DFT results

[HISS] monoclinic HfO2 (P21/c), Pd on Hf's site, net spin 1 μB at charge -3 and 0 μB at charge -4 (remark: it has rearranged away from the named sites; a lower electronic state was found; one vibration describes it poorly; such barriers missed their lab check, and real ones can be far lower): ΔEb for electron capture, q = -3 (classical, from potential energy curves along the configuration coordinate) = 0.87 eV, Eb (Marcus), electron capture, q = -3 = 0.20 eV
[HSE] quartz (SiO2) (P3_221), boron incorporated on the silicon sublattice complexed with an oxygen vacancy, μ_tot(q = +1) = 0 μB, μ_tot(q = 0) = 1 μB, q = 0 in a metastable atomic configuration (remark: one vibration describes it poorly; from an extrapolated curve; such values missed their lab check): Huang-Rhys parameter for charge state 0, from the relaxed geometry of charge state +1 = 170
[ωB97M-V//ωB97X-D3(BJ)] gaseous GaCl, name: gallium monochloride: cation energy change on optimisation from the neutral molecule's geometry = -0.07 eV
[r²SCAN with semicore states] a-In–Ga–Zn–O with cation ratio In:Ga:Zn = 1:1:2, Ga atom (bonded to 4 O at 1.81 to 1.89 Å) (the lower in coupling of 2 such), sample 1, generated by quenching, no defect introduced (remark: such values missed their lab check; a learned potential made the glass): ⁷¹Ga C_Q = 15.1 MHz
[r²SCAN] amorphous InGaZnO4 (cooled at 270 K/ps), H atom (neighbours Zn at 1.62 Å (which has 3 O), In at 1.77 Å (5 O); nearest O at 2.37 and 2.52 Å) at interstitial H (charge -1; as H on metal; nearest metals Zn at 1.6 Å, In at 1.8 Å, Ga at 2.5 Å, Zn at 3.0 Å and In at 3.2 Å) (remark: such values missed their lab check, which had only other elements; a learned potential made the glass; usually not the lowest form at this charge): C_Q (e²qQ/h) of ²H = 0.093 MHz, EFG asymmetry parameter η = 0.17
[HSE] 3C-SiC (F-43m), interstitial Li, in the lowest form on its migration path (remark: not checked against measurements): triply degenerate eigenvalue of the elastic dipole tensor (q = +1, EF = Ev, > 0 for dilatation of the crystal) = 6.7 eV
[r²SCAN] Ge (Fd-3m), brittle cleavage on a (111) plane containing an interstitial hydrogen layer, H at the cleaved surface after relaxation, H areal density 3.58 nm⁻², i.e. 1 per 2 in-plane primitive cells, uncharged cell, interlayer spacing 2.46 Å at the cut: work function (of the face with H) = 4.56 eV
[HISS] O-site F dopant in amorphous InGaZnO (In/Ga/Zn = 3/2/1), mean over sites, EF = Ec, versus ½F2 and ½O2 (remark: a learned potential made the glass; not checked against measurements; some of its traps are shallow in r2SCAN, and may ionise in a larger cell): E^f (q = -1) = 0.38 eV